(110) WAu surface (Pm-3m), 18.1 Å thick layer by GGA-PBEsol -> computed electronic band gap 0.0 eV